DFT results

At the LAK on r2SCAN geometries level, an O atom (bonded to 1 Ga and 2 Zn; 3.02 Å from the defect) at an O vacancy holding one H (charge +1; as H on metal; the missing O was bonded to 2 Ga and 1 Zn; nearest metals Ga at 1.8 Å, Zn at 2.0 Å, Ga at 2.8 Å, Ga at 3.5 Å and Ga at 3.6 Å) in a-GaZnO (Ga:Zn = 1:1) (remark: such values missed their lab check; a learned potential made the glass; the sign means little, as η is near 1) shows a ¹⁷O QCC (C_Q) of 4.66 MHz. According to HSE06 on r2SCAN geometries, an O atom (bonded to 3 In and 1 Ga at 2.08 to 2.29 Å) in a-InGaO (In:Ga = 3:1) (quenched structure 5, no defects) (remark: such values missed their lab check; a learned potential made the glass) has a ¹⁷O QCC (C_Q) of -3.10 MHz. According to LAK on r2SCAN geometries, an O atom (bonded to 4 Zn; 3.81 Å from the defect) at an O vacancy (charge +2; the missing O was bonded to 1 Ga and 2 Zn; nearest metals Zn at 1.8 Å, Zn at 1.8 Å, Ga at 2.9 Å, Zn at 3.1 Å and Zn at 3.5 Å) in a-GaZnO (Ga:Zn = 1:5) (remark: such values missed their lab check; a learned potential made the glass) has a ¹⁷O QCC (C_Q) of 2.59 MHz. According to LAK on r2SCAN geometries, an O atom (bonded to 4 In; 3.28 Å from the defect) at an O vacancy holding one H (charge +1; as H on metal; the missing O was bonded to 3 In; nearest metals In at 2.1 Å, In at 2.2 Å, In at 2.3 Å, In at 3.1 Å and In at 3.2 Å) in In$_2$O$_3$ in the amorphous state (remark: such values missed their lab check; a learned potential made the glass) has a ¹⁷O QCC (C_Q) of -2.51 MHz.